{"compound": "amorphous-phase InGaZnO4", "system": "Ga atom (bonded to 4 O and 1 H; to 4 O without the defect; 1.68 Å from the defect) at an O vacancy holding two H (charge 0; as two H on metals; the missing O was bonded to 2 Ga and 1 Zn; nearest metals Ga at 1.9 Å, Zn at 2.1 Å, Ga at 2.5 Å, Ga at 3.1 Å and Zn at 3.4 Å)", "method": "HSE06 on r²SCAN geometries", "remark": "such values missed their lab check; a learned potential made the glass", "gallium-71 quadrupolar coupling C_Q [MHz]": 15.5}